With r2SCAN, we obtain for K2O6SnW in #225 a density of 6.27 g/cm³ and a cohesive energy of 5.15 eV/atom. Calculations on tellurite (tellurium dioxide) with r2SCAN+D4 yield a density of 5.73 g/cm³ and an energy above competing phases of -59 meV/atom. When it is measured, the density is 5.9 g/cm³ (tellurite). With HSE06 multiphonon and radiative capture in SRH statistics, we obtain for the Li–O defect in Ga20In16N36 (thickness 400 nm, doping 1.6e17 cm⁻³) a log10 of the SRH lifetime of -9.18 s. With HSE06, we obtain for LiAl(CO3)2 in R-3 a net magnetic moment of 0.00 μB/atom. Calculations on CuScO2:Mg ([Mg] = 10^19.6 cm⁻³, growth temperature 350 °C, anion share 1, Cu share 0.5) with HSE06 defect energies in mass-action equilibrium yield a supersaturation of 0.493 eV. With PBE, we obtain for a (111) slab of AlLiPt2 in #225 a work function of 3.51 eV. Calculations on CSi2UV2 in #123 with r2SCAN yield a density of 7.91 g/cm³, an energy above competing phases of -55 meV/atom, a cohesive energy of 5.91 eV/atom and a states at Fermi level of 0.61 per eV per atom. With RPBE, we obtain for the (001) surface of Ti2CuCd in P4mm an adsorption energy of H by RPBE of -0.22 eV, an adsorption energy of CH3 by RPBE of 1.03 eV and an adsorption energy of H less that of CH3 by RPBE of -1.25 eV.